We ran HSE06 on Ta2CuCS2 in P3m1 and found that its stiffness matrix element C33 is 296.1 GPa, its stiffness matrix element C44 is 60.25 GPa, its ν (Hill average) is 0.289, its polycrystalline longitudinal sound velocity is 5.331 km/s, its transverse acoustic velocity vT in polycrystalline form is 2.902 km/s and its θD^el is 394.4 K. When ZrS2 in R-3m is calculated with LDA, the stiffness matrix element C33 is 41.64 GPa, the stiffness matrix element C44 is 4.15 GPa and the ν (Hill average) is 0.295. When ordered Mg0.25Zn0.75S0.25Se0.75 in P3m1 is calculated with SG4, the stiffness matrix element C33 is 116.5 GPa, the stiffness matrix element C44 is 16.75 GPa, the ν (Hill average) is 0.341, the polycrystalline longitudinal sound velocity is 4.520 km/s, the transverse acoustic velocity vT in polycrystalline form is 2.218 km/s and the θD^el is 263.0 K. When SrCd2Sb2 in P-3m1 is calculated with PBEsol, the stiffness matrix element C33 is 64.43 GPa, the stiffness matrix element C44 is 11.65 GPa, the ν (Hill average) is 0.314, the polycrystalline longitudinal sound velocity is 3.284 km/s, the transverse acoustic velocity vT in polycrystalline form is 1.710 km/s and the θD^el is 184.0 K. When La4Al2O in I4/mmm (lattice fixed to that of La4In2O) is calculated with HSE06, the stiffness matrix element C33 is 67.08 GPa, the stiffness matrix element C44 is 22.20 GPa, the ν (Hill average) is 0.251, the polycrystalline longitudinal sound velocity is 4.174 km/s, the transverse acoustic velocity vT in polycrystalline form is 2.408 km/s and the θD^el is 255.4 K. When TiW5Al2 in P-4m2 is calculated with HSE06, the stiffness matrix element C33 is 472.7 GPa, the stiffness matrix element C44 is 103.5 GPa, the ν (Hill average) is 0.276, the polycrystalline longitudinal sound velocity is 5.501 km/s, the transverse acoustic velocity vT in polycrystalline form is 3.061 km/s and the θD^el is 408.6 K. When ordered Al0.5In0.5SiTe3 in P312 is calculated with r2SCAN+D3(BJ), the stiffness matrix element C33 is 28.57 GPa, the stiffness matrix element C44 is 7.65 GPa and the ν (Hill average) is 0.249. When Zr3Se2 in I4/mmm is calculated with GFN1-xTB (tight binding) (remark: doubtful: it relaxed to a cell whose proportions differ from the given one's by over 8%), the stiffness matrix element C33 is 42.61 GPa, the stiffness matrix element C44 is 18.53 GPa, the ν (Hill average) is 0.318, the polycrystalline longitudinal sound velocity is 3.336 km/s, the transverse acoustic velocity vT in polycrystalline form is 1.725 km/s and the θD^el is 198.5 K.